DFT results

DFT-PBEsol predicts that a neutral vanadium antisite on the nickel site in V₂CoNiSi₂ (space group R-3m) (24-atom cell, from the pure elements) has an E_form of 0.34 eV.